Calculated properties

According to DFT (r2SCAN), CrMoNb2 (space group P4/mmm, no. 123) has an absorption of a small sphere in water (400 to 700 nm) of 9.7 μm²/μm³ and an absorption of a small sphere in water (700 to 1350 nm) of 3.9 μm²/μm³.